Calculated properties

1. amorphous SiO2 with 4.1 OH per nm², tetrakis(dimethylamido)hafnium adsorbed on a full inhibitor layer of 2,2,6,6-tetramethyl-3,5-heptanedione (enol) (bound by Hthd + OH* → C11H19O2* + H2O; 1.4 per nm²), less one molecule per cell,, 1.45 nm² cell, gas at 10 Pa: transition-state theory on rev-vdW-DF2//r2SCAN+rVV10 (remark: not checked against measurements; one patch of a glass that a learned potential made; the slab has a lower form; with estimated vibrations) base-10 logarithm of the equilibrium fractional coverage of the intact adsorbate at 250 °C, without reactions -10.1